Computed values

polar orthorhombic (Pca21) ZrO2 with Ga on 9.38% of the cation sites and V on 9.38% of the cation sites, no applied stress, one SQS realization with cell contents Zr26Ga3V3O64 by r²SCAN+rVV10 (remark: not checked against measurements; the polar phase is strongly distorted) => lattice parameter a 5.301 Å, unit-cell parameter b 5.012 Å, unit-cell parameter c 5.051 Å
layered hexagonal AlN co-doped with 8.33 cat% Be and 8.33 cat% Si, held flat, no applied stress, one SQS realization with cell contents Al40Be4Si4N48 by r²SCAN+rVV10 (remark: not checked against measurements) => lattice parameter a 3.238 Å, unit-cell parameter c 4.163 Å
wurtzite ZnO with substitutional Li on 4.17% of cations, charge-compensated by O vacancies on 2.08% of the O sublattice, no applied stress, one SQS realization with cell contents Zn46Li2O47 by HSE06 (remark: not checked against measurements) => lattice parameter a 3.255 Å, unit-cell parameter c 5.219 Å
layered hexagonal AlN co-doped with 25 cat% Mg and 8.33 cat% W, held flat, no applied stress, one SQS realization with cell contents Al32Mg12W4N48 by r2SCAN (remark: not checked against measurements) => lattice parameter a 3.399 Å, unit-cell parameter c 4.211 Å
perovskite-type BaTiO3 in which calcium replaces 4 of the barium atoms and hafnium replaces 4 of the titanium atoms in 8 formula units, single quasirandom supercell with P1 symmetry at zero stress, pseudocubic axes a, b, c from shortest to longest by LDA (remark: not checked against measurements) => lattice parameter a 3.932 Å, b lattice parameter 3.959 Å, c-axis length 4.010 Å, formula-unit volume 62.42 Å³
Mg-doped layered hexagonal ZnS (50% of cation sites, layers held flat), no applied stress, one SQS realization with cell contents Zn24Mg24S48 by LDA (remark: not checked against measurements) => lattice parameter a 4.079 Å, unit-cell parameter c 5.365 Å
vacancy-compensated La-doped Zn0.67Mg0.33O in the layered hexagonal phase, kept flat, with 8.33% La and 4.17% vacancies per cation site, no applied stress, one SQS realization with cell contents Zn26Mg16La4O48 by r²SCAN+rVV10 (remark: not checked against measurements) => lattice parameter a 3.512 Å, unit-cell parameter c 4.383 Å
perovskite-type CaTiO3 in which sodium replaces 1 of the calcium atoms and fluorine replaces 1 of the oxygen atoms in 8 formula units, lowest-energy ordering sampled, stress-free Pm structure, pseudocubic axes labeled so that a ≤ b ≤ c by PBEsol (remark: not checked against measurements) => lattice parameter a 3.796 Å, b lattice parameter 3.810 Å, c-axis length 3.819 Å, formula-unit volume 55.23 Å³